Formula & Space group & System & Theory & Remark & Result \\
\hline
ordered Sc$_{0.25}$Al$_{0.75}$N & #38 & neutral vacancy on the Al sublattice (site 1 of 2), simulation box of 64 atoms & OFR2 & - & total spin moment m$_{s}$ of the cell 3 μB; largest atomic spin magnetic moment 0.561 μB \\
USeO$_{5}$ & #11 & N-on-O substitution (site 1 of 3), 1 of 20 replaced & mBEEF & - & total spin moment m$_{s}$ of the cell 1.002 μB; largest atomic spin magnetic moment 0.619 μB \\
Hf$_{2}$TiS$_{4}$Se$_{2}$ & - & neutral vacancy on the S sublattice (next to 3 Hf) in a sheet, simulation box of 27 atoms & r2SCAN & - & total spin moment m$_{s}$ of the cell 2 μB; largest atomic spin magnetic moment 0.612 μB \\
PbC$_{4}$O$_{4}$ & #141 & neutral O interstitial, simulation box of 36 atoms & PBEsol & - & total spin moment m$_{s}$ of the cell 2 μB; largest atomic spin magnetic moment 1.320 μB \\
Ti3In & Fm-3m & neutral N interstitial, 32-atom cell & BEEF-vdW & doubtful & total spin moment m$_{s}$ of the cell 14.67 μB \\
eulytine (Bi$_{4}$Si$_{3}$O$_{12}$) & - & Be-on-Si substitution, 1 of 6 replaced & PBEsol & doubtful: the moment doesn't fit the electron count, so bands are partly filled on this k-mesh & total spin moment m$_{s}$ of the cell 0.989 μB; largest atomic spin magnetic moment 0.088 μB \\
ordered PbSe$_{0.25}$Te$_{0.75}$ & #65 & neutral Pb antisite on the Te site (site 2 of 2), simulation box of 32 atoms & r2SCAN+rVV10 & doubtful: the moment doesn't fit the electron count, so bands are partly filled on this k-mesh & total spin moment m$_{s}$ of the cell 1.475 μB; largest atomic spin magnetic moment 0.394 μB \\
TiBr$_{2}$ & #12 & neutral Ti interstitial, simulation box of 36 atoms & r2SCAN & - & total spin moment m$_{s}$ of the cell 4 μB; largest atomic spin magnetic moment 1.599 μB \\
SrWO$_{4}$ & #15 & Au-on-W substitution, 1 of 4 replaced & LDA & - & total spin moment m$_{s}$ of the cell 3 μB; largest atomic spin magnetic moment 0.637 μB \\
Cs$_{2}$Zn$_{3}$S$_{4}$ & #72 & Ga-on-Zn substitution (site 2 of 2), 1 of 12 replaced & PBEsol & - & total spin moment m$_{s}$ of the cell 1 μB; largest atomic spin magnetic moment 0.241 μB \\
ordered InP$_{0.5}$As$_{0.5}$ & #156 & neutral vacancy on the P sublattice (site 3 of 4), simulation box of 48 atoms & r2SCAN & doubtful: the moment doesn't fit the electron count, so bands are partly filled on this k-mesh & total spin moment m$_{s}$ of the cell 0.875 μB; largest atomic spin magnetic moment 0.075 μB \\
In4AlP3Sb2 & I-4m2 & Ti substituting for In (next to 4 P), 1 in 12 & r2SCAN+rVV10 & - & total spin moment m$_{s}$ of the cell 1 μB; largest atomic spin magnetic moment 0.788 μB \\